When a Zn atom (bonded to 5 O at 2.04 to 2.35 Å) in amorphous ternary oxide containing indium and zinc in a mole ratio of 1 to 2 (no defects, quench #5) is calculated with r2SCAN with semicore states (remark: such values missed their lab check; a learned potential made the glass), the electric quadrupole interaction constant C_Q(⁶⁷Zn) is -17.2 MHz.
We ran HSE06 on r2SCAN geometries on a Zn atom (bonded to 4 O; 3.74 Å from the defect) at an O vacancy (charge +2; the missing O was bonded to 2 Ga and 1 Zn; nearest metals Zn at 2.3 Å, Ga at 2.9 Å, Ga at 2.9 Å, Zn at 3.0 Å and Zn at 3.2 Å) in amorphous ternary oxide containing gallium and zinc in a mole ratio of 1 to 5 (remark: such values missed their lab check; a learned potential made the glass; includes a lasting rearrangement of the glass) and found that its electric quadrupole interaction constant C_Q(⁶⁷Zn) is 30.3 MHz.
When a Zn atom (bonded to 4 O at 1.92 to 1.99 Å) in amorphous Ga-Zn oxide (Ga:Zn = 1:1) (defect-free, quenched sample 5) is calculated with LAK on r2SCAN geometries (remark: such values missed their lab check; a learned potential made the glass), the electric quadrupole interaction constant C_Q(⁶⁷Zn) is 20.5 MHz.
We ran HSE06 on r2SCAN geometries on a Zn atom (bonded to 4 O; 2.81 Å from the defect) at an O vacancy holding one H (charge +1; as H on metal; the missing O was bonded to 1 Ga and 3 Zn; nearest metals Ga at 1.8 Å, Zn at 2.0 Å, Zn at 2.3 Å, Zn at 2.8 Å and Ga at 3.4 Å) in amorphous phase of In-Ga-Zn-O with 1:3:6 cation stoichiometry (remark: such values missed their lab check; a learned potential made the glass) and found that its electric quadrupole interaction constant C_Q(⁶⁷Zn) is 30.1 MHz.
We ran LAK on r2SCAN geometries on a Zn atom (bonded to 4 O; 3.62 Å from the defect) at interstitial H (charge -1; as a hydroxyl; nearest metals Ga at 2.4 Å, Zn at 2.4 Å, Zn at 2.5 Å, Zn at 2.6 Å and Zn at 2.7 Å) in amorphous ternary oxide containing gallium and zinc in a mole ratio of 1 to 2 (remark: such values missed their lab check; a learned potential made the glass; metals trap two of the electrons, and in HSE06 such forms are almost never as stable as charge +1; the sign means little, as η is near 1) and found that its electric quadrupole interaction constant C_Q(⁶⁷Zn) is -12.8 MHz.
We ran HSE06 on r2SCAN geometries on a Zn atom (bonded to 4 O; 3.85 Å from the defect) at an O vacancy (charge +2; the missing O was bonded to 4 Zn; nearest metals Zn at 1.8 Å, Zn at 1.9 Å, Zn at 2.0 Å, Zn at 2.1 Å and Zn at 3.0 Å) in amorphous ternary oxide containing indium and zinc in a mole ratio of 1 to 3 (remark: such values missed their lab check; a learned potential made the glass) and found that its electric quadrupole interaction constant C_Q(⁶⁷Zn) is -22.4 MHz.
When a Zn atom (bonded to 4 O; 3.04 Å from the defect) at interstitial H (charge -1; as H on metal; nearest metals In at 1.8 Å, Zn at 1.8 Å, Zn at 2.8 Å, Zn at 2.9 Å and Zn at 3.0 Å) in amorphous ternary oxide containing indium and zinc in a mole ratio of 1 to 5 is calculated with r²SCAN (remark: such values missed their lab check; a learned potential made the glass; usually not the lowest form at this charge), the electric quadrupole interaction constant C_Q(⁶⁷Zn) is -25.8 MHz and the asymmetry parameter of the nuclear quadrupole interaction is 0.30.
We ran r²SCAN on a Zn atom (bonded to 4 O; 3.89 Å from the defect) at interstitial H (charge -1; as H on metal; nearest metals Zn at 1.7 Å, In at 2.0 Å, Zn at 2.8 Å, In at 3.3 Å and Zn at 3.4 Å) in amorphous phase of In-Ga-Zn-O with 1:1:4 cation stoichiometry (remark: such values missed their lab check; a learned potential made the glass; usually not the lowest form at this charge) and found that its electric quadrupole interaction constant C_Q(⁶⁷Zn) is 21.1 MHz and its asymmetry parameter of the nuclear quadrupole interaction is 0.59.